formula, system, method, result
aqueous [Cr(C2H4NO2)(OH)(H2O)3]⁺, "octahedral, quartet, ligand bound by 1 amine N and 1 carboxyl O; ligand, in any protonation state: glycinate", ωB97M-V/SMD//B3LYP-D4 with no outer waters, IAO partial charge of Cr 1.52 e; IAO charge on the glycinate ligand -0.47 e; OH ligand charge (IAO) -0.59 e; mean net charge per inner-sphere water molecule in the intrinsic atomic orbital basis 0.18 e; IAO partial charge of the most positively charged hydrogen atom 0.445 e; integrated spin density on Cr 2.92
aqueous [Cr(C2H8N2)(OH)(H2O)3]²⁺, "octahedral, quartet, ligand bound by 2 amine N; ligand, in any protonation state: ethylenediamine", ωB97M-V/SMD//B3LYP-D4 with no outer waters, IAO partial charge of Cr 1.50 e; intrinsic atomic orbital charge on the ethylenediamine ligand 0.55 e; mean net charge per inner-sphere water molecule in the intrinsic atomic orbital basis 0.17 e; OH ligand charge (IAO) -0.56 e; IAO partial charge of the most positively charged hydrogen atom 0.445 e; integrated spin density on Cr 2.97